DFT results

formula; space group; method; avg. NN distance at the K site (7 neighbors) [Å]
ordered KTa0.5Nb0.5O3; C2; r2SCAN; 2.717